Compound  Case  Method  Remark  Result
bare W(110) surface  reaction MoO2Cl2 → MoO2Cl* + Cl* at a full inhibitor layer of acetic acid (bound by AcOH → C2H3O2* + ½ H2; 7.4 per nm²), less one molecule per cell,, at a gas pressure of 10 Pa, in a 1.48 nm² simulation cell  transition-state theory on rev-vdW-DF2//r2SCAN+rVV10  not checked against measurements; an unconfirmed saddle; the inhibitors move aside, over an unknown barrier; with estimated vibrations  log10 of the first-order rate constant for reaction of the adsorbed species, in s⁻¹, at 400 °C 1.2
4H-silicon carbide  Hᵢ-N_C, 4H polytype, charge +1, spin 1/2, on the quasi-cubic site of C, about Cs symmetry, nucleus: C with 4 Si at 1.87 to 1.90 Å, 2.32 Å from the atom with the most spin, mean of 2 alike  HSE06  this charge is never the stable one  ¹³C hyperfine tensor eigenvalue with the smallest absolute value 12.2 MHz; middle principal component of the carbon-13 HFC tensor (ordered by magnitude) 12.5 MHz; largest-magnitude principal component of the carbon-13 HFC tensor 26.7 MHz; core-polarization contribution to the ¹³C isotropic hyperfine coupling constant -4.30 MHz
the gas-phase dissociation SnCl4(PMe3)⁺ (in loosely held pieces) → SnCl4 + PMe3⁺  -  ωB97M-V//ωB97X-D3(BJ)  not checked against measurements  E_diss at 0 K 0.38 eV
cubic diamond (carbon)  Ce_C, uncharged  r2SCAN + T-matrix and Boltzmann transport  this method missed its lab check; rough, as it's largely extrapolated to long waves  κ_lat(300 K) at a defect concentration of 1×10²¹ cm⁻³ 73.4 W/(m K)
the reaction TaF5* + SiCl3* → TaF4* + SiCl3F* on Si-terminated TaSi2(10-12)  -  harmonic transition-state theory on r2SCAN+rVV10//rev-vdW-DF2  the same calculation in rev-vdW-DF2 missed its lab check on barriers; further bonds break past the saddle  base-10 logarithm of the per-site forward rate constant in s⁻¹ at 200 °C and unit coverages 3.3; base-10 logarithm of the per-site forward rate constant in s⁻¹ at 300 °C and unit coverages 4.8; base-10 logarithm of the per-site forward rate constant in s⁻¹ at 400 °C and unit coverages 5.8; base-10 logarithm of the per-site reverse rate constant in s⁻¹ at 300 °C and unit coverages 5.2
additional F adatom on Rh(111) already carrying 13.9 F atoms/nm²  simulation cell of 1.01 nm² in the surface plane  r2SCAN+rVV10//rev-vdW-DF2  the same calculation in rev-vdW-DF2 missed its lab check on clean surfaces; the slab's lower magnetic state isn't used  energy of adsorption (negative = exothermic) -2.08 eV; shift in adsorption energy vs. the clean surface (positive if weaker) 1.67 eV
amorphous In-Ga-Zn oxide (In:Ga:Zn = 1:3:2)  96 O atoms, defect-free, quenched sample 7  HSE06 on r2SCAN geometries  such values missed their lab check; a learned potential made the glass  average absolute nuclear quadrupole coupling constant C_Q of ¹⁷O across all sites 4.45 MHz; average absolute ¹⁷O NQCC (C_Q) across the 70 sites bonded to 3 metal cations 5.14 MHz; average absolute ¹⁷O NQCC (C_Q) across the 25 sites bonded to 4 metal cations 2.43 MHz
BaTiO₃ with the perovskite structure  (111) film at +2% biaxial strain, space group Cm, pseudocubic axes a ≤ b ≤ c  LDA  not checked against measurements; the cell is polar, so this may be a frozen ferroelectric's response  ionic polarization calculated from formal charges 25.0 μC/cm²
amorphous Ga-Zn-O with Ga:Zn = 5:1  Ga atom (neighbours O at 1.82, 1.84, 1.85 and 1.85 Å; nearest metal Ga at 3.07 Å), no defects, quench #1  r2SCAN ΔSCF  not checked against measurements; a learned potential made the glass  Ga 2p XPS binding energy shift vs. the mean over Ga atoms in the defect-free film 0.21 eV
amorphous oxide with a metal composition of In:Ga:Zn = 2:1:1  In atom (neighbours O at 2.06, 2.11, 2.12 and 2.24 Å; H at 1.81 Å; nearest metal Ga at 3.04 Å; 1.81 Å from the defect) at an O vacancy holding two H (charge +2; as one H on metal and a hydroxyl; the missing O was bonded to 3 In; nearest metals In at 1.9 Å, In at 2.1 Å, In at 2.3 Å, In at 3.1 Å and Ga at 3.3 Å)  LAK on r2SCAN geometries  such values missed their lab check, which had only other elements; a learned potential made the glass  ¹¹⁵In NMR quadrupolar coupling parameter C_Q 363 MHz; electric-field-gradient (EFG) asymmetry η 0.45
the aqueous equilibrium [Ge(OH)4] + Cl⁻ + H⁺ ⇌ [GeCl(OH)3] + H2O  -  ωB97M-V/SMD//B3LYP-D4 with no outer waters and a literature proton hydration energy  not checked against measurements, and ωB97M-V/SMD's mean absolute error on binding constants is 8.1 log units  log10 equilibrium constant (25 °C) 2.9; standard Gibbs energy of reaction (Δ_rG°) at 25 °C -16.6 kJ/mol
CCC adsorbed on Co/Si-terminated CoSi(100)  -  RPBE//rev-vdW-DF2  the same calculation in rev-vdW-DF2 missed its lab check  formation energy (reference species: CH₄(g), H₂(g)) 6.86 eV
Si₂H₆(a) → SiH₃SiH₂(a) + H(a) on the Mo(111) facet  -  r2SCAN+rVV10//rev-vdW-DF2  not checked against measurements  reaction energy relative to isolated adsorbed species, without coadsorbate interactions -1.79 eV
low-density amorphous InGaZnO₄ (4.75 g/cm³)  O atom (bonded to 2 In and 1 Zn at 1.92 to 2.18 Å), no defects, quench #6  r2SCAN  such values missed their lab check; a learned potential made the glass  ¹⁷O quadrupole coupling constant (C_Q) 3.97 MHz; electric-field-gradient (EFG) asymmetry η 0.65
SiH₃-H + H₂O₂ reaction (Si–H oxidation, aqueous)  oxidation by a one-step mechanism, 1 mol dm⁻³ etchant, 3 explicit water molecules added  ωB97M-V/C-PCM//B3LYP-D4  this method missed its lab check  largest free energy barrier at 25 °C measured from the reactants or any preceding minimum 143.1 kJ/mol; log10 of the reaction rate per bond in 1/s from the Eyring equation at 25 °C with 1 M etchant -12.3
gas-phase dissociative electron attachment e⁻ + MeNO2 → NO2⁻ + CH3  parent molecule: nitromethane  B2GP-PLYP-D3(BJ)//ωB97X-D3(BJ)  not checked against measurements  thermochemical onset at 0 K 0.29 eV